Calculated properties

1. tetragonal Sn2Ni2PbO7 (space group I4/mmm): PBEsol+U (remark: not the ground state) magnetic moment per atom 0.33 μ_B/atom
2. TiReS3Se (space group P3m1): HSE06+D3(BJ) magnetic moment per atom 0.15 μ_B/atom